Simulation summary

With AM05, we obtain for Zn₄Si (space group Im3̄m) (lattice parameters set to Au₄Si values) a N(E) within ~0.2 eV of E_F of 0.288 states/eV per atom.

Calculations on SnPb₅S₅Se (space group P3m1) with DFT (r2SCAN) (remark: doubtful) yield an effective mass of electrons of 0.16 m_e.

Calculations on Mg₃HgTe₂Se₂ (space group Amm2) with DFT (LDA) yield an E_form of -0.8 eV/atom.

Calculations on Hg₂Cd₂SeS₂Te (space group Pm) with DFT (r2SCAN) yield a calculated density of 6.462 g/cc, an average distance from each atom to its closest neighbor of 2.611 Å, a cell parameter a of 7.080 Å, a lattice constant b of 4.346 Å, a cell length c of 7.488 Å and a conventional unit-cell parameter β of 90.09 °.

With DFT (PBEsol), we obtain for Fe2AlSi (space group P4/mmm) a lowest zone-centre optic mode frequency (negative when imaginary) of 218.5 cm^-1.

Calculations on BaLaF5 (space group C2/c) with DFT (r2SCAN) yield an E_form of -4.4 eV/atom.

Calculations on AgPtHf (space group I4mm) with DFT (r2SCAN) yield a lowest zone-centre optic mode frequency (negative when imaginary) of 113.9 cm^-1.

With DFT (r2SCAN), we obtain for In2CoNiSb2 (space group R3m) a lowest zone-centre optic mode frequency (negative when imaginary) of 77.07 cm^-1.

With DFT (r2SCAN), we obtain for Ti₂HfGeO₈ (space group Cmm2) (remark: without LO-TO splitting) a maximum zone-center phonon frequency (no LO-TO splitting) of 817 cm^-1.

Calculations on Na2ThBr2I4 (space group C2/m) with DFT (PBEsol) yield a mean atomic volume of 42 Å³ per atom.

Calculations on HfSe₂BrCl (space group P1) with PET-OMAD-S+D3(BJ) (machine-learned potential) yield a mean atomic volume of 24 Å³ per atom.

Calculations on BaCuZn3 (space group I4mm) with DFT (r2SCAN) yield a mean atomic volume of 21 Å³ per atom.

Calculations on MoW₂TaAs₄ (space group Pmm2) with DFT (PBEsol) yield a mean atomic volume of 16 Å³ per atom.

Calculations on LaPdSn (space group P-62m) (+3% uniaxial strain along [11-20]) with DFT (r2SCAN) yield a cell parameter a of 7.722 Å, a cell length c of 4.169 Å, a calculated density of 8.277 g/cc, an average distance from each atom to its closest neighbor of 2.955 Å, a minimum first-shell coordination distance d_min of La of 3.119 Å and a largest La–ligand distance in the first coordination shell of 3.524 Å.

With hybrid DFT (HSE06), we obtain for AlPd₂ScSr (space group I4̄m2) a calculated energy band gap of 0.0 eV.

With OFR2, we obtain for AlZn₂Nb (space group P4/mmm) a mean atomic volume of 15 Å³ per atom.